When GaIn₂SeTe₂ in P3m1 is calculated with DFT-PBEsol, the ΔHf is -0.30 eV atom⁻¹.
We ran DFT-r2SCAN on a (110) film of AlN (about 9 Å thick) and found that its calculated Eg (direct) is 1.423 eV.